First-principles data

## Zr3CN2 (#71)
GGA-PBEsol results
bulk modulus B: 258 GPa

## Y2PtAu (Amm2)
BEEF-vdW results
calculated band gap Eg: 0.00 eV

## Ir7Nb (#225), fixed ZrIr7 cell
GGA-PBEsol results
density of states within about 0.2 eV of the Fermi energy: 0.816 states/eV per atom

## CdMg2N2 (#12)
r2SCAN+rVV10 results
calculated minimum direct energy gap: 0.801 eV